DFT results

Formula  Case  Functional  Remark  Result
Ge(111), with one F on each top Ge atom  etch step (*Ge)3GeF + H2O(g) → (*Ge)3Ge(OH) + HF(g) (H2O replacing F), 1.25 nm² cell  transition-state theory on ωB97M-V//r²SCAN+rVV10  r2SCAN+rVV10 missed its lab check on barriers  log10 r (r in s⁻¹ per free site) from the gas phase at 1 Torr, 25 °C -1.0; log10 r (r in s⁻¹ per free site) from the gas phase at 1 Torr, 250 °C 0.2; log10 r (r in s⁻¹ per free site) from the gas phase at 1 Torr, 600 °C 1.0; lg(k/s⁻¹) at 25 °C, reactant already adsorbed 0.3; lg(k/s⁻¹) at 250 °C, reactant already adsorbed 5.2; lg(k/s⁻¹) at 600 °C, reactant already adsorbed 7.8
α-cristobalite SiO2(101) with 4.9 single silanols per nm²  reaction O-Ni(acac)* + H2S → O-Ni(SH)* + Hacac (co-reactant's ligand exchange; following O-H* + Ni(acac)2 → O-Ni(acac)* + Hacac; the grafted Ni is bonded to one O and one OH of the surface), 1.63 nm² cell  transition-state theory on RPBE//r²SCAN+rVV10  r2SCAN+rVV10 missed its lab check on barriers  log10 r (r in s⁻¹ per free site), from the gas phase at 1 Torr and 100 °C -1.3; log10 r (r in s⁻¹ per free site), from the gas phase at 1 Torr and 200 °C -0.6; log10 r (r in s⁻¹ per free site), from the gas phase at 1 Torr and 300 °C -0.2; log10 r (r in s⁻¹ per free site), from the gas phase at 1 Torr and 400 °C 0.2